First-principles data

Crystal	Space group	System	Theory	Remark	Work function φ [eV]
CoPd	-	(0001) surface slab, approx. thickness: 8 Å, orientation: {111} (parent cubic basis), substitution: Ru for outermost Pd	DFT (r2SCAN)	doubtful	5.3
tetragonal NiIn₃	P4₂/mnm	(100) facet, 10.1 Å thick film	DFT (r2SCAN)	-	4.1
trigonal HfTa₃C₂As₂	P3m1	(112̄0) facet, 6.6 Å thick film	DFT (r2SCAN)	-	4.2
monoclinic TaNi₆Cu₅	P2/m	(001) facet, 18.4 Å thick film	DFT (PBEsol)	-	5.0
SrPd2P4	-	(100) film, about 10 Å thick (on the ordered crystal's own axes), with Sb for the outermost P	hybrid DFT (HSE06)	-	3.9
trigonal IrAg₂CuAl₄	P3m1	(112̄0) facet, 4.2 Å thick film	DFT (r2SCAN)	-	4.5
tetragonal HfTa₅Mo₄	P4/mmm	(110) facet, 6.8 Å thick film	r²SCAN+rVV10	-	4.8
Ni2Se3	R-3c	(10-11) surface, 10.0 Å film	r²SCAN+rVV10	-	5.4